Computed values

Rh3Hf3Si2Ge (P-6); DFT (LDA) (remark: doubtful: it includes the strain energy of another functional's geometry); energy of mixing from HfRhGe and HfRhSi in the P-62m structure: -10.37 meV/atom